Calculated properties

r2SCAN+D3(BJ) predicts that a sheet of SbAlSe2Te (on the lattice of SbGaSe2Te) (remark: doubtful) has a workfunction of 5.54 eV.

GGA-PBEsol predicts that a 2D slab of NbWS4 (+2.4% biaxial strain in its plane) has a workfunction of 6.13 eV.